Computed values

The point defect Mo_Te in CsLiTeO4 in I-4, tetragonal (1-in-4 replacement) was studied in PBE, where its cell length a equals 6.021 angstrom, its c equals 8.231 angstrom, its average distance from the impurity site to the 4 nearest atoms equals 1.782 angstrom and its per-atom volume change ΔV/V_0 equals -0.178 %.

Within PBEsol, RuNi2Si6(10-10) surface in P-3m1, trigonal (13.3 Å thick layer) is found to have a surface energy γ of 1.56 J/m^2.